Q: What does r²SCAN give for an O atom (bonded to 1 In and 3 Zn; to 4 Zn without the defect; 2.80 Å from the defect) at interstitial H (charge -1; as a hydroxyl; nearest metals Ga at 2.5 Å, Zn at 2.6 Å, Zn at 2.7 Å, In at 2.7 Å and Zn at 2.8 Å) in amorphous phase of InGaZnO<sub>4</sub> (270 K/ps quench) (remark: not checked against measurements; a learned potential made the glass; it may ionize in a larger cell; metals trap two of the electrons, and in HSE06 such forms are almost never as stable as charge +1; includes a lasting rearrangement of the glass; without the cell's charged background, about 0.2 eV higher per unit of positive charge; with the core hole its sign may differ)?
A: The initial-state O 1s binding-energy shift (relative to its element's mean in the defect-free film) is -0.39 eV and the initial-state O 1s binding-energy shift (relative to the same atom without the defect) is -0.84 eV.

Task: estimate the r²SCAN result for an O atom (bonded to 4 In and 1 Zn; 3.44 Å from the defect) at an O vacancy holding two H (charge +2; as one H on metal and a hydroxyl; the missing O was bonded to 4 In and 1 Zn; nearest metals Zn at 2.0 Å, In at 2.3 Å, In at 2.6 Å, In at 2.7 Å and In at 2.8 Å) in amorphous indium zinc oxide with an atomic In:Zn ratio of 5:1 (remark: not checked against measurements; a learned potential made the glass; without the cell's charged background, about 0.2 eV higher per unit of positive charge; with the core hole its sign may differ).
Answer: initial-state O 1s binding-energy shift (relative to its element's mean in the defect-free film) -0.24 eV and initial-state O 1s binding-energy shift (relative to the same atom without the defect) 0.12 eV

Q: What does r²SCAN give for an O atom (bonded to 1 Ga and 2 Zn; 3.25 Å from the defect) at an O vacancy (charge 0; the missing O was bonded to 1 Ga and 2 Zn; nearest metals Zn at 1.5 Å, Ga at 1.6 Å, Zn at 1.8 Å, Zn at 3.4 Å and In at 3.6 Å) in amorphous In-Ga-Zn oxide (In:Ga:Zn = 1:1:4) (remark: not checked against measurements; a learned potential made the glass; with the core hole its sign may differ)?
A: The initial-state O 1s binding-energy shift (relative to its element's mean in the defect-free film) is -0.46 eV and the initial-state O 1s binding-energy shift (relative to the same atom without the defect) is -0.12 eV.

Task: estimate the r²SCAN result for an O atom (bonded to 1 In and 2 Ga; 3.64 Å from the defect) at an O vacancy holding one H (charge +1; as H on metal; the missing O was bonded to 4 In; nearest metals In at 2.2 Å, In at 2.3 Å, In at 2.4 Å, In at 2.5 Å and In at 3.7 Å) in amorphous indium gallium oxide with an atomic In:Ga ratio of 1:1 (remark: not checked against measurements; a learned potential made the glass; without the cell's charged background, about 0.2 eV higher per unit of positive charge; with the core hole its sign may differ).
Answer: initial-state O 1s binding-energy shift (relative to its element's mean in the defect-free film) 0.17 eV and initial-state O 1s binding-energy shift (relative to the same atom without the defect) 0.12 eV

Q: What does r²SCAN give for an O atom (bonded to 3 In and 1 Zn; 3.92 Å from the defect) at interstitial H (charge +1; as a hydroxyl; nearest metals Zn at 2.4 Å, In at 2.5 Å, In at 2.7 Å, Ga at 3.0 Å and In at 3.0 Å) in a-InGaZnO (In:Ga:Zn = 3:1:2) (remark: not checked against measurements; a learned potential made the glass; without the cell's charged background, about 0.2 eV higher per unit of positive charge; with the core hole its sign may differ)?
A: The initial-state O 1s binding-energy shift (relative to its element's mean in the defect-free film) is 0.16 eV and the initial-state O 1s binding-energy shift (relative to the same atom without the defect) is 0.09 eV.

Task: estimate the r²SCAN result for an O atom (bonded to 4 In; 3.00 Å from the defect) at an O vacancy holding one H (charge +1; as H on metal; the missing O was bonded to 3 In; nearest metals In at 2.1 Å, In at 2.3 Å, In at 2.6 Å, In at 2.9 Å and In at 3.3 Å) in a-InGaZnO (In:Ga:Zn = 5:1:6) (remark: not checked against measurements; a learned potential made the glass; without the cell's charged background, about 0.2 eV higher per unit of positive charge; with the core hole its sign may differ).
Answer: initial-state O 1s binding-energy shift (relative to its element's mean in the defect-free film) 0.67 eV and initial-state O 1s binding-energy shift (relative to the same atom without the defect) 0.01 eV

Task: estimate the r²SCAN result for an O atom (bonded to 2 Ga and 1 Zn; 2.76 Å from the defect) at interstitial H (charge -1; as H on metal; nearest metals Zn at 1.7 Å, Zn at 1.9 Å, Ga at 2.4 Å, Ga at 3.2 Å and Zn at 3.3 Å) in amorphous gallium zinc oxide with an atomic Ga:Zn ratio of 1:1 (remark: not checked against measurements; a learned potential made the glass; usually not the lowest form at this charge; without the cell's charged background, about 0.2 eV higher per unit of positive charge; with the core hole its sign may differ).
Answer: initial-state O 1s binding-energy shift (relative to its element's mean in the defect-free film) -0.46 eV and initial-state O 1s binding-energy shift (relative to the same atom without the defect) -0.06 eV

Task: estimate the r²SCAN result for an O atom (of a hydroxyl; neighbours Ga at 1.85 Å (which has 5 O), Ga at 2.04 Å (5 O); H at 0.982 Å; 0.98 Å from the defect) at interstitial H (charge +1; as a hydroxyl; nearest metals Zn at 2.4 Å, Ga at 2.4 Å, Ga at 2.5 Å, Ga at 2.5 Å and Zn at 2.6 Å) in amorphous In-Ga-Zn oxide (In:Ga:Zn = 1:3:6) (remark: not checked against measurements; a learned potential made the glass; includes a lasting rearrangement of the glass; without the cell's charged background, about 0.2 eV higher per unit of positive charge; with the core hole its sign may differ).
Answer: initial-state O 1s binding-energy shift (relative to its element's mean in the defect-free film) 0.36 eV and initial-state O 1s binding-energy shift (relative to the same atom without the defect) 0.44 eV